DFT results

crystal	case	theory	remark	quadrupole coupling constant C_Q of ¹¹⁵In [MHz]
InGaZnO$_4$ (amorphous, quench rate = 270 K/ps)	In atom (bonded to 5 O at 2.06 to 2.23 Å), pristine structure from quench run 5	LAK on r2SCAN geometries	such values missed their lab check, which had only other elements; a learned potential made the glass	364